Calculated properties

An In atom (bonded to 5 O at 2.09 to 2.22 Å) in a-In–Ga–Zn–O with cation ratio In:Ga:Zn = 3:1:1 (defect-free, quenched sample 1) was studied in r2SCAN with semicore states (remark: such values missed their lab check, which had only other elements; a learned potential made the glass), where its ¹¹⁵In quadrupolar coupling constant C_Q equals 135 MHz.
An In atom (bonded to 6 O at 2.08 to 2.62 Å) in amorphous InGaZnO4 (cooled at 270 K/ps) (defect-free, quenched sample 2) was studied in LAK on r2SCAN geometries (remark: such values missed their lab check, which had only other elements; a learned potential made the glass), where its ¹¹⁵In quadrupolar coupling constant C_Q equals -270 MHz.
An In atom (bonded to 6 O; 3.88 Å from the defect) at interstitial H (charge -1; as H on metal; nearest metals Ga at 1.6 Å, Ga at 2.2 Å, Ga at 3.2 Å, Ga at 3.3 Å and In at 3.4 Å) in a-In–Ga–Zn–O with cation ratio In:Ga:Zn = 1:4:1 was studied in LAK on r2SCAN geometries (remark: such values missed their lab check, which had only other elements; a learned potential made the glass; usually not the lowest form at this charge; includes a lasting rearrangement of the glass), where its ¹¹⁵In quadrupolar coupling constant C_Q equals -270 MHz.
Within r2SCAN, an In atom (neighbours O at 2.04, 2.09, 2.14 and 2.17 Å; nearest metal Zn at 3.25 Å; 2.22 Å from the defect) at an O vacancy (charge +2; the missing O was bonded to 2 In and 1 Ga; nearest metals In at 2.2 Å, Ga at 2.7 Å, Zn at 2.7 Å, In at 2.7 Å and Zn at 3.0 Å) in a-In–Ga–Zn–O with cation ratio In:Ga:Zn = 2:1:1 (remark: such values missed their lab check, which had only other elements; a learned potential made the glass) is found to have a ¹¹⁵In quadrupolar coupling constant C_Q of 239 MHz and an electric field gradient asymmetry parameter of 0.72.
Within LAK on r2SCAN geometries, an In atom (bonded to 6 O at 2.13 to 2.29 Å) (the higher in coupling of 2 such) in amorphous In2O3 (a-In2O3) (defect-free, quenched sample 4) (remark: such values missed their lab check, which had only other elements; a learned potential made the glass) is found to have a ¹¹⁵In quadrupolar coupling constant C_Q of 183 MHz.
An In atom (bonded to 6 O at 2.13 to 2.23 Å) in a-In–Ga–Zn–O with cation ratio In:Ga:Zn = 1:1:2 (defect-free, quenched sample 4) was studied in r2SCAN with semicore states (remark: such values missed their lab check, which had only other elements; a learned potential made the glass), where its ¹¹⁵In quadrupolar coupling constant C_Q equals -74 MHz.
An In atom (bonded to 5 O; 3.64 Å from the defect) at interstitial H (charge -1; as a hydroxyl; nearest metals In at 2.6 Å, Ga at 2.6 Å, Ga at 2.8 Å, In at 2.8 Å and In at 3.1 Å) in a-In–Ga–Zn–O with cation ratio In:Ga:Zn = 10:1:1 was studied in r2SCAN (remark: such values missed their lab check, which had only other elements; a learned potential made the glass; it may ionize in a larger cell; metals trap two of the electrons, and in HSE06 such forms are almost never as stable as charge +1; includes a lasting rearrangement of the glass), where its ¹¹⁵In quadrupolar coupling constant C_Q equals -327 MHz and its electric field gradient asymmetry parameter equals 0.61.
An In atom (bonded to 5 O; to 6 O without the defect; 2.17 Å from the defect) at an O vacancy (charge 0; the missing O was bonded to 4 In; nearest metals In at 1.9 Å, In at 2.1 Å, In at 2.2 Å, In at 2.6 Å and In at 3.6 Å) in In-Ga-O in the amorphous phase (In:Ga at. ratio 2:1) was studied in LAK on r2SCAN geometries (remark: such values missed their lab check, which had only other elements; a learned potential made the glass; it may ionize in a larger cell), where its ¹¹⁵In quadrupolar coupling constant C_Q equals 257 MHz.